[PET-MAD-S 1.6 (machine-learned potential)] CsBrCl2 (R-3m): G_VRH = 6.57 GPa, aggregate Young's modulus Y (VRH) = 16.70 GPa, stiffness matrix element C11 = 23.65 GPa, stiffness matrix element C12 = 9.19 GPa, stiffness matrix element C13 = 2.40 GPa, stiffness matrix element C33 = 34.00 GPa
[PET-OMAD-S (machine-learned potential)] SnSi7C8 (F-43m): G_VRH = 146.3 GPa, aggregate Young's modulus Y (VRH) = 353.0 GPa, stiffness matrix element C11 = 334.8 GPa, stiffness matrix element C12 = 133.6 GPa, stiffness matrix element C44 = 188.0 GPa, Poisson's ratio (Voigt–Reuss–Hill average) = 0.207
[PBE0] Na4Br3I (Pm-3m): G_VRH = 11.04 GPa, aggregate Young's modulus Y (VRH) = 27.74 GPa, stiffness matrix element C11 = 38.23 GPa, stiffness matrix element C12 = 9.36 GPa, stiffness matrix element C44 = 9.21 GPa, Poisson's ratio (Voigt–Reuss–Hill average) = 0.257
[SevenNet-0 (machine-learned potential)] Ba4Au (Pm-3m): G_VRH = 6.53 GPa, aggregate Young's modulus Y (VRH) = 17.74 GPa, stiffness matrix element C11 = 31.46 GPa, stiffness matrix element C12 = 15.78 GPa, stiffness matrix element C44 = 5.77 GPa, Poisson's ratio (Voigt–Reuss–Hill average) = 0.359